Simulation summary

r2SCAN on HSE06 geometries gives an Y–C defect pair (Y<sub>Hf</sub>–C<sub>O</sub>) in m-HfO<sub>2</sub> (charge +2, spin 1/2, on the O site with 3 Hf at a mean 2.08 Å, about C1 symmetry, nucleus: O with 4 Hf at 2.12 to 2.28 Å, 2.56 Å from the atom with the most spin) (remark: in a test radical the isotropic part was over 25% off the all-electron value) an isotropic ¹⁷O hyperfine coupling a of -11.1 MHz and an axial ¹⁷O hyperfine coupling b (A∥ = a + 2b) of -2.87 MHz.